MACE-MPA-0 (machine-learned potential) run on TiNb in #221, (110) facet, 13.7 Å thick film finished: surface energy per unit area = 1.64 J m⁻²
DFT-PBEsol run on Li2BaSrBi2 in #164, (11-20) facet, 4.9 Å thick film finished: ionisation energy = 3.15 eV
r²SCAN+D3(BJ) run on ScIBr in #11, sheet, 1 ML (remark: doubtful: the cells may differ in a second way, such as a distortion that only some of them made, so their differences needn't come from the stated change) finished: average DOS within approximately ±0.2 eV of the Fermi level = 0.751 states/eV per atom
DFT-PBEsol run on Be2SeTe in #122 finished: lowest q = 0 optical phonon frequency ν_opt (minus sign if imaginary) = 109.8 cm-1
DFT-r2SCAN run on NiCu3Ag3Zn in #38 finished: atomic volume = 13.8 Å^3/atom
SevenNet-l3i5 (machine-learned potential) run on SnTiO3 in #11, (010) facet, 3.7 Å thick film finished: surface energy per unit area = 0.26 J m⁻²
DFT-HSE06 run on MgTiAu4 in #123, (110) facet, 7.2 Å thick film finished: average DOS within approximately ±0.2 eV of the Fermi level = 0.542 states/eV per atom
vdW-DF2 run on vanadium(IV) telluride in #160, sheet, 1 ML finished: maximum local spin moment = 0.994 μB
PET-MAD-S 1.6 (machine-learned potential) run on Ti3GaO in #63, titanium-site zirconium (site 2 of 2), 1-in-18 replacement finished: substitution energy = 0.36 eV
DFT (LDA) run on RuPd2O6 in #162 finished: average DOS within approximately ±0.4 eV of the Fermi level = 0.549 states/eV per atom, degree of spin polarisation around E_F = -45.90 %, maximum local spin moment = 0.880 μB
DFT (LDA) run on In2Al3GaP4As2 in #5 finished: electron band mass = 0.10 m0
DFT-HSE06 run on K2CdCl4 in #12, (100) facet, 17.2 Å thick film finished: calculated band gap = 5.03 eV
PET-OMAD-S (machine-learned potential) run on La4PdPSe2 in #10 finished: Debye temperature derived from elastic moduli = 166.8 K
rVV10 run on TaSeS in Cm finished: average DOS within approximately ±0.4 eV of the Fermi level = 0.496 states/eV per atom, enthalpy of mixing ΔH_mix from the R-3m end members TaS2 and TaSe2 = -0.735 meV atom⁻¹
r²SCAN+rVV10 run on MnSbSe2Br in Pnma, (001) surface, 12.7 Å film (remark: not the ground state; doubtful: it includes the strain energy of another functional's geometry) finished: surface energy per unit area = 0.34 J m⁻²
DFT-HSE06 run on Cs3RbCu2As2 in #6, rubidium-site barium, 1-in-4 replacement finished: calculated electronic gap between occupied and empty levels = 0.000 eV